Calculations on one impact of a neutral 15 eV Ar atom on GaN(0001) with 0.75 ML Cl (three per four top-layer Ga atoms) (incident along the normal, aimed at a point 0.1 Å from the highest atom, which is Cl, on a line that passes 0.13 Å from Cl 2.1 Å above the top and 0.40 Å from Ga at the top, slab at 0 K) with r2SCAN molecular dynamics (remark: the total energy wasn't well conserved; one trajectory, not a mean) yield a highest recoil energy among the slab's nitrogen atoms of 0.68 eV, a highest recoil energy among the slab's gallium atoms of 8.68 eV and a highest recoil energy among the slab's chlorine atoms of 5.33 eV.